compound	symmetry	experimental value	functional	result
Sr3Au3Zn8	Immm	-	r2SCAN meta-GGA	CIE L* 84; CIE a* 3; b* coordinate in CIELAB colour space 1; C* 3
Ba2PtSb2	C2/m	-	HSE06 hybrid DFT	theoretical VBM–CBM gap 0.00 eV
LiMnInCl6	P4_2nm	-	r2SCAN+U	electron effective mass in the ab plane 0.74 m0; electron effective mass along [001] 0.99 m0
Fe8Co2Ni	C2/m	-	r2SCAN meta-GGA	logarithmic derivative of the magnetic moment with respect to volume 0.44; modulus of hydrostatic compression 188 GPa
Sm2GaSbO7	Imma	-	r2SCAN meta-GGA	electron effective mass for density of states calculations 0.37 m0; effective DOS Nc (T = 300 K) 5.6e+18 cm⁻³; energy offset of the second conduction band from the first 1.41 eV; effective mass of holes 3.0 m0; density of states effective mass of holes 4.7 m0; hole effective density of states (Nv) at 300 K 2.6e+20 cm⁻³
MgAl2O4	P3m1	MgAl2O4 (Fd-3m): cohesive energy = 6.101 eV per atom; MgAl2O4 (spinel): density = 3.6 g/cm³ (polycrystal, true density of electrofused product, pores excluded)	r2SCAN meta-GGA	energy above the convex hull 25 meV per atom; cohesive energy (E_coh) 6.12 eV per atom; density 3.59 g cm⁻³
CaTi4Rh5	P4/mmm	-	r2SCAN meta-GGA	E_form -0.76 eV per atom
CaScMg4	C2/m	-	r2SCAN meta-GGA	volume-normalized absorption cross section of a small nanosphere in water (400–700 nm) 20 μm²/μm³; volume-normalized absorption cross section of a small nanosphere in water (700–1350 nm) 5.6 μm²/μm³
BaMg2In2	I4/mmm	-	r2SCAN meta-GGA	free-carrier plasma energy without interband screening 4.59 eV; lowest unscreened intraband plasma energy over electric-field directions 4.24 eV; ħω of the lowest plasmon 10.26 eV; −Re(ε)/Im(ε) at a wavelength of 633 nm 0.34; opaque-surface solar absorptance α_sol 43 %; light transmittance τv of a 10 nm layer 30 %
Cu2FeGaO4	P-3m1	-	r2SCAN+U	magnetic moment per atom 0.00 μB/atom
cadmium orthoarsenate	P-1	-	r2SCAN + spin-orbit coupling	r2SCAN band gap with spin-orbit coupling 2.19 eV
Pu2Rh3P	R-3m	-	r2SCAN meta-GGA	absolute local spin moment on Pu including SOC 4.19 μ_B
Hf2FeSi2	C2/m	-	r2SCAN meta-GGA	bulk modulus K 154 GPa
Sr6MgW4O18	P1	-	r2SCAN+U	hole effective mass at 5° from the c axis 14 m0
BaAuGa2	Cmcm	-	r2SCAN meta-GGA	Ba-5d N(EF) per eV per Ba atom 0.46; Au-5d N(EF) per eV per Au atom 0.094; Ga-4s N(EF) per eV per Ga atom 0.050; Ga-4p N(EF) per eV per Ga atom 0.42
V4ZnC3	P6_3/mmc	-	r2SCAN meta-GGA	reflectance at a wavelength of 450 nm 48 %; reflectance at a wavelength of 550 nm 57 %; reflectance at a wavelength of 633 nm 59 %; reflectance at a wavelength of 650 nm 60 %